DFT results

crystal, system, functional, remark, result
"interstitial O₂ molecule in InGaZnO₄ (amorphous, low density, 5.53 g/cm³)", "at a site beside a void where it rests at charge 0 as a triplet O2 molecule, with O bonded to no metal, and O bonded to no metal", HSE06, "a learned potential made the glass; not checked against measurements, and a related check on crystals missed; one site in one model", transition level below conduction band (0/-1) 0.51 eV
H interstitial in amorphous In-Ga-O (In:Ga = 1:1), 180-atom sample no. 1, HSE06 (relaxed in HSE06), a learned potential made the glass; not checked against measurements; the RPA puts such levels lower in energy, "transition level below conduction band (+1/-1, between each charge's most stable site, counting only the hydride at -1) -0.96 eV; transition level below conduction band (+1/-1, between each charge's most stable site) -0.69 eV"